DFT results

## Na4ZnCr3O8 (R-3m)
r2SCAN+U results
Bader partial charge averaged over Na sites: 0.86 e
Bader partial charge averaged over Zn sites: 1.34 e
Bader partial charge averaged over Cr sites: 1.89 e
Bader partial charge averaged over O sites: -1.31 e

## Ba4Ga3Si20 clathrate
r2SCAN meta-GGA results
Bader partial charge averaged over Ba sites: 1.30 e
Bader partial charge averaged over Ga sites: 0.07 e
Bader partial charge averaged over Si sites: -0.27 e

## TaNb6Ir (Pm-3)
r2SCAN meta-GGA results
Bader partial charge averaged over Ta sites: -0.50 e
Bader partial charge averaged over Nb sites: 0.46 e
Bader partial charge averaged over Ir sites: -2.24 e

## MgMnB4 (Pbam)
r2SCAN meta-GGA results
Bader partial charge averaged over Mg sites: 1.72 e
Bader partial charge averaged over Mn sites: 0.72 e
Bader partial charge averaged over B sites: -0.61 e

## Li2UPd5 (I4/mmm)
r2SCAN meta-GGA results
Bader partial charge averaged over Li sites: 0.84 e
Bader partial charge averaged over U sites: 1.57 e
Bader partial charge averaged over Pd sites: -0.65 e

## Sr2Pd (C2/m)
r2SCAN+rVV10 results
Bader partial charge averaged over Sr sites: 0.94 e
Bader partial charge averaged over Pd sites: -1.88 e

## Pd8SnSi2 (C2/m)
r2SCAN meta-GGA results
Bader partial charge averaged over Pd sites: -0.33 e
Bader partial charge averaged over Sn sites: 0.74 e
Bader partial charge averaged over Si sites: 0.94 e

## ScZrCo4 (F-43m)
r2SCAN meta-GGA results
Bader partial charge averaged over Sc sites: 1.47 e
Bader partial charge averaged over Zr sites: 1.40 e
Bader partial charge averaged over Co sites: -0.72 e